{"formula": "BaCu2GeS3Se", "sg": "P1", "xc": "PBEsol", "remark": "without LO-TO splitting", "ω_max(Γ) [1/cm]": 380}